Calculated properties

## Co4Sr3Ge4 [I-43m]
r2SCAN results
density of states at the Fermi level: 0.27 per eV per atom

## CoCu2Te3 [C2/m]
r2SCAN results
density of states at the Fermi level: 0.38 per eV per atom

## Zn8PtPd2 [C2/m]
r2SCAN results
density of states at the Fermi level: 0.26 per eV per atom

## GaCu2Ca6 [Immm]
r2SCAN results
density of states at the Fermi level: 0.66 per eV per atom

## Ru5TaHf2B2 [P4/mbm]
r2SCAN results
density of states at the Fermi level: 0.30 per eV per atom

## PtNiCaGe2 [I-4m2]
r2SCAN results
density of states at the Fermi level: 0.57 per eV per atom

## Ni2Nb3Ta [Fmm2]
r2SCAN results
density of states at the Fermi level: 1.11 per eV per atom

## Mn5Ge3B [P6_3/mcm]
r2SCAN results
density of states at the Fermi level: 0.34 per eV per atom